compound; system; theory; result
gaseous TiF3; name: titanium trifluoride; ωB97X-D3(BJ); "Ti Hirshfeld charge 0.78 e; Hirshfeld atomic charge of each F -0.26 e; Hirshfeld spin population on the Ti atom 0.99; spin population (Hirshfeld) of each fluorine atom 0.00"
gaseous TiH2F2; name: difluorodihydridotitanium; ωB97X-D3(BJ); "Ti Hirshfeld charge 0.67 e; Hirshfeld atomic charge of each H -0.12 e; Hirshfeld atomic charge of each F -0.22 e"